With r2SCAN, against HSE06's band edges, we obtain for substitutional antimony on the silicon site (Sb_Si) in TiSiO₄ (F4̄3m, cubic) a donor energy level below the bottom of the conduction band of 3.00 eV, an acceptor ionisation energy (EA − EV) of 2.94 eV and a distance of the deepest charge transition level from the closer band edge of 2.92 eV.

With r2SCAN, against HSE06's band edges, we obtain for B on C's site in 8H-SiC (P63mc) a donor energy level below the bottom of the conduction band of 2.28 eV, a distance of the deepest charge transition level from the closer band edge of 0.90 eV and a dopant acceptor ionisation energy from the valence-band edge of 0.90 eV.